ordered Hf0.5Zr0.5O2 (Pc), Al on the Zr site neighboring the H interstitial, polar orthorhombic phase, Hf and Zr in alternate (001) planes, charge +1, spin 1/2, about C1 symmetry, nucleus: Zr with 7 O at 2.04 to 2.25 Å, 2.04 Å from the atom with the most spin | r2SCAN on HSE06 geometries (remark: a lower, rearranged state exists) | C_Q(⁹¹Zr): 32.5 MHz | spin density integrated over the atom's Voronoi cell: -0.017 electrons
baddeleyite (O2Zr), Ta on the Zr site, charge 0, spin 1/2, about C1 symmetry, nucleus: Zr with 7 O at 2.06 to 2.27 Å, 3.47 Å from the atom with the most spin | r2SCAN on HSE06 geometries (remark: not checked against measurements) | C_Q(⁹¹Zr): -24.0 MHz